Computed values

* α-Al2O3 (#167), Y_Al–Ge_Al, charge 0, spin 1/2, about C3 symmetry, nucleus: Ge with 6 O at 1.98 to 2.12 Å, part of the defect and with the most spin: HSE (remark: this charge is never the stable one; the isotropic part lacks core polarization) ⁷³Ge hyperfine principal value A1 (ordered by increasing magnitude) -1651 MHz, intermediate-magnitude principal value of the ⁷³Ge hyperfine tensor -1651 MHz, principal component of A(⁷³Ge) with the largest absolute value -1652 MHz
* C-type Y2O3, Va_O–Ge_Y, charge -2, spin 1/2, on the Y site with 6 O at a mean 2.28 Å, about C1 symmetry, nucleus: Ge with 1 O at 1.93 Å and 1 Y at 2.94 Å, part of the defect and with the most spin: HSE (remark: the isotropic part lacks core polarization) ⁷³Ge hyperfine principal value A1 (ordered by increasing magnitude) -58.7 MHz, intermediate-magnitude principal value of the ⁷³Ge hyperfine tensor -62.2 MHz, principal component of A(⁷³Ge) with the largest absolute value -150 MHz
* tetragonal GeO2, Hg_Ge center, charge -1, spin 1/2, about D2h symmetry, nucleus: Ge with 6 O at 1.83 to 1.94 Å, 2.93 Å from the atom with the most spin, mean of 2 alike: HSE (remark: the isotropic part lacks core polarization) ⁷³Ge hyperfine principal value A1 (ordered by increasing magnitude) 8.91 MHz, intermediate-magnitude principal value of the ⁷³Ge hyperfine tensor 9.35 MHz, principal component of A(⁷³Ge) with the largest absolute value 9.46 MHz
* diamond-cubic Ge, Ta_Ge center, at the measured lattice, charge -1, spin 1, about Td symmetry, nucleus: Ge with 4 Ge at 2.44 to 2.45 Å, 4.03 Å from the atom with the most spin, mean of 12 alike: HSE (remark: the isotropic part lacks core polarization) ⁷³Ge hyperfine principal value A1 (ordered by increasing magnitude) -10.6 MHz, intermediate-magnitude principal value of the ⁷³Ge hyperfine tensor -10.6 MHz, principal component of A(⁷³Ge) with the largest absolute value -11.4 MHz